{"formula": "(100)-oriented Co2PtNi surface", "sg": "I4/mmm, No. 139", "case": "5.4 Å thick", "xc": "WC", "remark": "doubtful: it includes the strain energy of another functional's geometry", "surface energy γ [J m⁻²]": 2.90}
{"formula": "MgAg3", "sg": "P63/mmc", "case": "(0001) surface, 9.5 Å film", "xc": "DFT-HSE06", "remark": "doubtful: it includes the strain energy of another functional's geometry", "surface energy γ [J m⁻²]": 0.82}
{"formula": "(110)-oriented Cr3Ru surface", "sg": "P4/mmm, No. 123", "case": "4.0 Å thick", "xc": "SevenNet-l3i5 (machine-learned potential)", "surface energy γ [J m⁻²]": 2.45}
{"formula": "(101)-oriented NiAuIn4 surface", "sg": "P4/mmm, No. 123", "case": "11.0 Å thick", "xc": "DFT-HSE06", "remark": "doubtful: it includes the strain energy of another functional's geometry", "surface energy γ [J m⁻²]": 0.84}
{"formula": "Zr2TaC2N", "sg": "P3m1", "case": "(11-20) surface, 9.7 Å film", "xc": "DFT-HSE06", "remark": "doubtful: it includes the strain energy of another functional's geometry", "surface energy γ [J m⁻²]": 3.13}
{"formula": "Ta2CN", "sg": "P-6m2", "case": "(11-20) surface, 7.4 Å film", "xc": "DFT-HSE06", "remark": "doubtful: it includes the strain energy of another functional's geometry", "surface energy γ [J m⁻²]": 2.98}
{"formula": "(001)-oriented MnIr2Ni6 surface", "sg": "P-1, No. 2", "case": "16.2 Å thick", "xc": "r2SCAN+rVV10", "remark": "not the ground state; doubtful: it includes the strain energy of another functional's geometry", "surface energy γ [J m⁻²]": 2.83}
{"formula": "MgHg2ZnTe4", "sg": "R3m", "case": "(11-20) surface, 11.3 Å film", "xc": "PET-MAD-S 1.6 (machine-learned potential)", "surface energy γ [J m⁻²]": 0.25}
{"formula": "(110)-oriented RuRh3 surface", "sg": "P4/mmm, No. 123", "case": "7.5 Å thick", "xc": "SevenNet-0 (machine-learned potential)", "surface energy γ [J m⁻²]": 2.05}
{"formula": "(010)-oriented ordered Cs0.2Rb0.8F surface", "sg": "C2/m, No. 12", "case": "4.0 Å thick", "xc": "DFT-r2SCAN", "surface energy γ [J m⁻²]": 0.31}
{"formula": "CsAsF4", "sg": "C2", "case": "(100) surface, 11.4 Å film", "xc": "r2SCAN-L", "remark": "doubtful: it includes the strain energy of another functional's geometry", "surface energy γ [J m⁻²]": 0.10}
{"formula": "(001)-oriented Sc2Se3 surface", "sg": "Fddd, No. 70", "case": "22.8 Å thick", "xc": "PET-MAD-S 1.6 (machine-learned potential)", "surface energy γ [J m⁻²]": 0.52}
{"formula": "(100)-oriented Zr3Nb2N5 surface", "sg": "C2/m, No. 12", "case": "13.8 Å thick", "xc": "DFT-HSE06", "remark": "doubtful: it includes the strain energy of another functional's geometry", "surface energy γ [J m⁻²]": 2.56}
{"formula": "Mg7In2", "sg": "P-31m", "case": "(10-10) surface, 9.5 Å film", "xc": "DFT-r2SCAN", "surface energy γ [J m⁻²]": 0.67}
{"formula": "(110)-oriented Mg3Gd surface", "sg": "Fm-3m, No. 225", "case": "5.1 Å thick", "xc": "optB86b-vdW+U+SOC", "remark": "not the ground state; doubtful: it includes the strain energy of another functional's geometry", "surface energy γ [J m⁻²]": 0.91}
{"formula": "(100)-oriented Rh3Sn surface", "sg": "I4/mmm, No. 139", "case": "4.0 Å thick", "xc": "SevenNet-l3i5 (machine-learned potential)", "surface energy γ [J m⁻²]": 1.47}
{"formula": "(11-20)-oriented NbW2AlN4 surface", "sg": "P3m1, No. 156", "case": "7.5 Å thick", "xc": "DFT-r2SCAN", "surface energy γ [J m⁻²]": 1.41}
{"formula": "(110)-oriented HfZr4Zn surface", "sg": "P4/mmm, No. 123", "case": "4.4 Å thick", "xc": "r2SCAN+SOC", "surface energy γ [J m⁻²]": 1.55}
{"formula": "(100)-oriented SrMoNiP2 surface", "sg": "I-4m2, No. 119", "case": "3.9 Å thick", "xc": "PET-OMat-S (machine-learned potential)", "surface energy γ [J m⁻²]": 1.19}
{"formula": "(11-20)-oriented CoNi3 surface", "sg": "P-6m2, No. 187", "case": "3.7 Å thick", "xc": "SevenNet-0 (machine-learned potential)", "surface energy γ [J m⁻²]": 2.30}
{"formula": "IrGaAl4", "sg": "I41/amd", "case": "(010) surface, 8.4 Å film", "xc": "r2SCAN+rVV10+SOC", "remark": "doubtful: it includes the strain energy of another functional's geometry", "surface energy γ [J m⁻²]": 1.61}
{"formula": "(10-10)-oriented zeta′-Au5Sn surface", "case": "8.8 Å thick", "xc": "DFT-HSE06", "remark": "doubtful: it includes the strain energy of another functional's geometry", "surface energy γ [J m⁻²]": 0.76}
{"formula": "(11-20)-oriented ordered SrMg0.5Zn0.5 surface", "sg": "R3m, No. 160", "case": "7.1 Å thick", "xc": "DFT-PBEsol", "surface energy γ [J m⁻²]": 0.54}
{"formula": "Sc4S5Se", "sg": "C2/m", "case": "(010) surface, 7.4 Å film", "xc": "SevenNet-0 (machine-learned potential)", "surface energy γ [J m⁻²]": 0.64}